According to DFT (r2SCAN), Ca3Ni3Zn (Cmcm) has a permittivity at 633 nm (ε1) of -3.6 and a permittivity at 633 nm (ε2) of 14. At the r2SCAN+rVV10 level, FSbSe2Sr (P4/nmm) shows a permittivity at 633 nm (ε1) of -0.50 and a permittivity at 633 nm (ε2) of 11. According to DFT (r2SCAN), Pt2Sr2Zn (Immm) has a permittivity at 633 nm (ε1) of -0.78 and a permittivity at 633 nm (ε2) of 8.8. At the DFT (r2SCAN) level, Ba2In2Mg15 (R-3m) shows a permittivity at 633 nm (ε1) of -23 and a permittivity at 633 nm (ε2) of 21. According to DFT (r2SCAN), FeHC5O4 (C2/m) has a permittivity at 633 nm (ε1) of 4.1 and a permittivity at 633 nm (ε2) of 0.46. According to DFT (r2SCAN), BiMgO6Te (P-31c) has a permittivity at 633 nm (ε1) of 3.8 and a permittivity at 633 nm (ε2) of 1.8. At the DFT (r2SCAN) level, B4HfMg (P6/mmm) shows a permittivity at 633 nm (ε1) of 2.6 and a permittivity at 633 nm (ε2) of 11. At the DFT (r2SCAN) level, MoNb5Ta2 (I4/mmm) shows a permittivity at 633 nm (ε1) of -1.8 and a permittivity at 633 nm (ε2) of 20.